First-principles data

When Al1 Cu1 La1 in P4/nmm, No. 129 is calculated with optB88-vdW, the average DOS within approximately ±0.2 eV of the Fermi level is 0.717 states/eV per atom.